Calculated properties

the FCC Ir grain boundary (Σ9, asymmetric tilt, axis [1$\bar{1}$0], planes (552)/($\bar{1}$$\bar{1}$2)) was studied in DFT (r2SCAN) (remark: not checked against measurements; the cut leaves faces that lie above the crystal's plain ones), where its separation work equals 4.79 J/m2.
the Σ31 (651)[-111] symmetric tilt grain boundary in diamond-cubic Si was studied in DFT (PBEsol) (remark: not checked against measurements; may depend on the cell's size), where its separation work equals 2.61 J/m2.
Within RPBE, the Σ35 (513)[11-2] symmetric tilt grain boundary in fluorite NiSi2 (remark: not checked against measurements; a lower structure may exist; the cut leaves faces that lie above the crystal's plain ones) is found to have a separation work of 1.68 J/m2.
the Σ3 (22-1)/(001)[1-10] asymmetric tilt grain boundary in fcc Au was studied in RPBE (remark: not checked against measurements), where its separation work equals 0.96 J/m2.
the Σ49 (9-14)[11-2] symmetric tilt grain boundary in bcc Ta was studied in RPBE (remark: not checked against measurements; may depend on the cell's size), where its separation work equals 3.70 J/m2.
the interface between two Si-terminated fluorite CoSi$_{2}$(111) slabs with 8.2 interfacial F atoms per nm² (from bottom to top, no twist between close-packed directions, aligned leads) was studied in DFT (PBEsol) (remark: the same calculation in r2SCAN missed its lab check; an idealized interface; a lower structure may exist), where its work of separation for the easiest cleavage plane equals 1.04 J/m2.
Within DFT (r2SCAN), the Σ5 (430)/(100)[001] asymmetric tilt grain boundary in fcc Rh (remark: not checked against measurements) is found to have a separation work of 3.78 J/m2.
the Σ43 (335)[1-10] symmetric tilt grain boundary in CsCl-type IrAl was studied in DFT (r2SCAN) (remark: not checked against measurements), where its separation work equals 3.47 J/m2.
a contact between two (110) faces of WSi$_{2}$ in the C11b structure separated by 7.1 nitrogen atoms per square nanometre (stacking from bottom to top, close-packed rows parallel) was studied in DFT (r2SCAN) (remark: this method missed its lab check; an idealized interface; a lower structure may exist), where its work of separation for the easiest cleavage plane equals 3.00 J/m2.
Within DFT (r2SCAN), the (031) twin boundary in monoclinic HfO$_{2}$ (remark: not checked against measurements; the cut leaves faces that lie above the crystal's plain ones) is found to have a separation work of 2.56 J/m2.
the Σ13 (0001) twist grain boundary in hcp Ru was studied in RPBE (remark: not checked against measurements), where its separation work equals 3.78 J/m2.
Within hybrid DFT (HSE06), the (-112) twin boundary in β-Ga2O3 (remark: not checked against measurements) is found to have a separation work of 1.36 J/m2.
Within DFT (PBEsol), the (111) twin boundary in C54 TiSi$_{2}$ (lattice parameters labelled so that a < b < c) (remark: not checked against measurements; the cut leaves faces that lie above the crystal's plain ones) is found to have a separation work of 3.50 J/m2.
the (11$\bar{2}$7) symmetric tilt boundary about the [1$\bar{1}$00] axis in hexagonal close-packed Ti was studied in DFT (PBEsol) (remark: not checked against measurements; a lower structure may exist; the work of separation may be too high; may not be converged; the cut leaves faces that lie above the crystal's plain ones; may depend on the cell's size; the boundary is a wide layer), where its separation work equals 3.97 J/m2.
Within hybrid DFT (HSE06), the Σ11 (113)[1-10] symmetric tilt grain boundary in diamond-cubic C (remark: not checked against measurements) is found to have a separation work of 8.55 J/m2.
Within hybrid DFT (HSE06), the Σ59 (553)[1-10] symmetric tilt grain boundary in diamond-cubic Ge (remark: not checked against measurements; may depend on the cell's size) is found to have a separation work of 2.10 J/m2.